Crystal & Space group & Case & Method & Remark & Result \\
\hline
NaGaSiO4 & I-4 & - & RPA@r²SCAN & - & formation energy per atom -2.5 eV/atom \\
V-Zn compound VZn3 & Fmmm, no. 69 & - & PBEsol & - & total magnetic moment per atom 0.5 μB per atom \\
GePTe3 & R-3, no. 148 & +3% biaxial strain in the (0001) plane & vdW-DF3-opt2 & - & lowest Γ-point phonon frequency excluding acoustic modes (imaginary reported as negative) 48.53 cm-1 \\
cesium sodium indium hydride (Cs2NaInH6) & Fm-3m, no. 225 & at 3 GPa & r²SCAN & without LO-TO splitting & ω_max(Γ) 1431 cm-1 \\
Mn4Pd & I4/mmm & - & PBEsol+SOC & not the ground state & DOS within ~0.2 eV of EF 1.343 states/eV per atom; maximum local spin moment 1.407 Bohr magnetons; largest orbital moment magnitude on any atom 0.021 Bohr magnetons \\
Al4In3P4Sb3 & R3m, no. 160 & - & LDA & - & DOS within ~0.4 eV of EF 0.132 states/eV per atom \\
titanium molybdenum carbide (Ti2Mo2C3) & C2/m, no. 12 & +2.25% biaxial strain in the (001) plane & HSE06 & - & DOS within ~0.2 eV of EF 0.316 states/eV per atom; strain energy 18.10 meV per atom; mean in-plane stress (negative in compression) 10.84 GPa \\
HfZrS3Se & Pm & - & PET-OMat-S+D3(BJ) (machine-learned potential) & - & compression modulus 37 GPa \\
La-Cu-Al compound La2CuAl3 & Cm, no. 8 & - & rev-vdW-DF2 & - & DOS within ~0.2 eV of EF 0.560 states/eV per atom \\
Li2CaI4 & C2/m & - & PBEsol & without LO-TO splitting & ω_max(Γ) 318 cm-1 \\
magnesium mercury fluoride (MgHgF4) & P4/mmm, no. 123 & - & AK13 & - & electron band mass 0.68 m_0 \\
TiSiN2O & Cc, no. 9 & - & PBEsol & doubtful & reciprocal of the direction-averaged inverse hole effective mass 1.919 m_0 \\